First-principles data

Calculations on gaseous Mg(SiMe3)Cl (name: chloro(trimethylsilyl)magnesium) with ωB97M-V//ωB97X-D3(BJ) yield an energy of the optimised cation relative to the vertically ionised molecule of -0.62 eV.
Calculations on gaseous Y(vinyl)3 (name: trivinylyttrium) with ωB97M-V//ωB97X-D3(BJ) yield an energy of the optimised, rearranged cation relative to the vertically ionised molecule of -3.83 eV.